Computed values

Compound	Space group	Theory	Average of the 4 shortest interatomic distances from the W site [Å]
tungsten(IV) oxide (WO2)	C2/c	r2SCAN+D3(BJ)	2.000